First-principles data

r²SCAN+D3(BJ) run on Zr₃TaS₈ (No. 166), neutral vacant S site (Va_S) (next to 1 Ta and 2 Zr), periodic cell with 24 atoms finished: average outward relaxation of the first-neighbor shell around the defect = 0.314 Å, largest displacement of a host atom = 0.457 Å
mBJ run on MgBeSe₂ (No. 122), Sb-for-Se substitution (Sb_Se), on 1 of 16 sublattice sites finished: total spin moment m_s of the cell = 1 μ_B, largest atomic spin magnetic moment = 0.303 μ_B
r2SCAN meta-GGA run on TlSbSe2 (P1), neutral Se vacancy (site 3 of 4), 32-atom cell, from the pure elements (remark: doubtful: it includes the strain energy of another functional's geometry) finished: energy of formation = 1.40 eV
r²SCAN+rVV10 run on Ca2Nb3O8 (C2/m) (remark: doubtful: a missing or small moment may come from starting with too little spin, or none) finished: D(E) averaged from about 0.4 eV below to about 0.4 eV above E_F = 0.274 states/eV per atom